First-principles data

r2SCAN gives V3GaO8 in Cm, #8 a lattice constant a of 11.94 Å, a lattice constant b of 3.670 Å, a lattice constant c of 6.421 Å, a density of 4.325 g/cm³, a mean distance to the nearest neighbour of 1.783 Å and a β of the conventional cell of 106.9 °.
PET-OMat-S (machine-learned potential) gives AlN in Fm-3m, #225 ((001)-plane biaxial strain: +2.4%) a mean lattice thermal conductivity at 300 K of 42.97 W/(m K), a lattice thermal conductivity across the c axis at 300 K of 40.48 W/(m K), a lattice thermal conductivity along the c axis at 300 K of 47.94 W/(m K) and a mean lattice thermal conductivity at 300 K with a single isotope of each element of 42.99 W/(m K). In the lab, unstrained AlN (P63mc) shows a thermal conductivity of 260 W/(m K) (substrate ceramic) and a thermal conductivity of 170 W/(m K) (packaging ceramic). In the lab, unstrained AlN (phase not stated) shows a thermal conductivity of 180 W/(m K) (ceramic, sintered with 8% Y2O3, yttrium aluminate second phase).
r2SCANh gives Al3BN3P in P3m1, #156 a calculated band gap of 2.46 eV.
PET-MAD-S 1.6 (machine-learned potential) gives ZnLaYAl in F-43m, #216 a longitudinal speed of sound in a polycrystal of 4.221 km/s, a transverse speed of sound in a polycrystal of 2.362 km/s and an elastic Debye temperature of 266.6 K.
vdW-DF2 predicts that ordered Mg0.2Zn0.8Se in I-4m2, #119 ((001)-plane biaxial strain: -1.5%) has a calculated band gap of 0.89 eV.
HSE06 predicts that Ir2CuZn in P4mm, #99 has a formation energy of -0.06 eV per atom.
PBEsol gives CaAg2Ge2 in I4/mmm, #139 a lowest optical phonon at the zone centre (negative if imaginary) of 65.78 cm⁻¹.
PBEsol gives ordered Hg0.25Zn0.75Se0.75Te0.25 in Pmm2, #25 a volume of 25.2 Å³ per atom.
OFR2 gives MoPd8 in I4/mmm, #139 a density of states within about 0.2 eV of the Fermi level of 0.889 states/eV per atom.
PET-MAD-S 1.6 (machine-learned potential) gives TiAuZn2 in F-43m, #216 a lowest optical phonon at the zone centre (negative if imaginary) of 115.5 cm⁻¹.
DD-RSH-CAM+SOC gives delafossite YCuO2 in R-3m, #166 a calculated band gap of 4.95 eV. In the lab, YCuO2 (phase not stated) shows an optical gap of 3.5 eV.
PBEsol gives MgLa2ZrO6 in R3 a density of 6.211 g/cm³, a mean distance to the nearest neighbour of 2.124 Å, a lattice constant a of 5.723 Å, a lattice constant c of 13.84 Å and a mean distance from the Mg site to its 6 nearest neighbours of 2.084 Å.
HSE06 gives LiScPtSn in F-43m, #216 a calculated band gap of 1.11 eV.
r2SCAN predicts that TaNbV3 in Cm, #8 (P = 9 GPa) has a longest distance from Nb to its first shell of neighbours of 3.198 Å and a change in volume of -4.362 %.
vdW-DF3-opt2 gives CdInAlSe3Te in P1, #1 a formation energy of -0.60 eV per atom.
r2SCAN+rVV10 gives GeZr2S3Se3 in P3m1, #156 (ε_biax = +1.5% in the (10-10) plane, all other strains zero) a mean distance to the nearest neighbour of 2.564 Å, a shortest distance from Se to its first shell of neighbours of 2.564 Å and a longest distance from Se to its first shell of neighbours of 2.691 Å.